According to DFT-PBEsol, C3Lu3Sc in #9 has a ΔH_f of -0.43 eV/atom.

According to DFT-PBEsol, a (11-20)-oriented slab of CoFeMn2 (thickness ~7 Å, Cr replacing the outermost Mn atoms) (remark: doubtful) has a near-Fermi-level density of states (DOS, window half-width ≈ 0.2 eV) of 1.387 states/eV per atom, a DOS spin polarization near E_F of -4.92 % and a largest atomic spin magnetic moment of 2.953 μ_B.

According to DFT (r2SCAN), a (101)-oriented surface of Ca3Ga2O6 in #139 (t_film = 3.7 Å) has a theoretical E_g^dir of 2.723 eV.

According to DFT (r2SCAN), a (100)-oriented surface of AgO6V2 in #2 (t_film = 3.5 Å) (remark: doubtful) has a largest atomic spin magnetic moment of 0.457 μ_B.

According to hybrid DFT (HSE06), NSiZr3 in #63 (remark: doubtful: it includes the strain energy of another functional's geometry) has a ΔH_f of -1.30 eV/atom.

At the SevenNet-l3i5 (machine-learned potential) level, Ba2O9PbZr3 in #5 shows a volume per atom of 15.4 Å³/atom.

According to MACE-MPA-0 (machine-learned potential), the Al(Ge) defect in stannite Cu2GeSe4Zn (1-in-4 replacement) has a substitutional energy of -1.51 eV.

According to DFT-PBEsol, the (100) surface of ZrPd2Au in I4/mmm (8.1 Å film) has a near-Fermi-level density of states (DOS, window half-width ≈ 0.2 eV) of 0.816 states/eV per atom.

According to vdW-DF-cx, a (100)-oriented surface of MoSi2-type AlAu2 (t_film = 6.7 Å) has a near-Fermi-level density of states (DOS, window half-width ≈ 0.2 eV) of 0.367 states/eV per atom.

At the TPSS level, Fe4InTa in #216 shows a near-Fermi-level density of states (DOS, window half-width ≈ 0.4 eV) of 0.735 states/eV per atom, a DOS spin polarization near E_F of -0.16 % and a largest atomic spin magnetic moment of 1.930 μ_B.

At the r2SCAN+rVV10 level, the Pb(As) defect in AsBaPRu2 in #107 (1-in-5 replacement) shows a near-Fermi-level density of states (DOS, window half-width ≈ 0.4 eV) of 0.377 states/eV per atom.

According to hybrid DFT (HSE06), the neutral V(Ir) defect (next to 12 Ir) in Ir7Zn in #225 (supercell size: 32 atoms, chemical potential limit: Zn-rich) (remark: doubtful: it includes the strain energy of another functional's geometry) has a formation energy of 3.61 eV.